Q: What does PBEsol0 give for Ba₄N₂FI (space group R3̄m, #166)?
A: The lowest zone-centre optic mode frequency (negative when imaginary) is 26.99 cm⁻¹.